First-principles data

W3MoB4Se11S (P-3m1) by MPB, on r2SCAN+rVV10 with the gap of HSE06 => minimum center-to-center spacing of two waveguides at a wavelength of 1550 nm 1017 nm
MoAsTe2 (P-3m1) by MPB, on r2SCAN+rVV10 with the gap of HSE06 => minimum center-to-center spacing of two waveguides at a wavelength of 1550 nm 780 nm
Cd3Ge2Te3Se2 (R3m) by MPB, on r2SCAN+rVV10 with the gap of HSE06 => minimum center-to-center spacing of two waveguides at a wavelength of 1550 nm 817 nm
1T-GeS2 (P-3m1) by MPB, on r2SCAN with the gap of HSE06 => minimum center-to-center spacing of two waveguides at a wavelength of 1550 nm 1246 nm
Ag2Ge2Sb2Se5S (P21) by MPB, on r2SCAN with the gap of HSE06 => minimum center-to-center spacing of two waveguides at a wavelength of 1550 nm 922 nm
VTcN4H4 (Pmma) by MPB, on r2SCAN+rVV10 with the gap of HSE06 => minimum center-to-center spacing of two waveguides at a wavelength of 1550 nm 1012 nm
YAgGeTe3 (R3m) by MPB, on r2SCAN with the gap of HSE06 => minimum center-to-center spacing of two waveguides at a wavelength of 1550 nm 1034 nm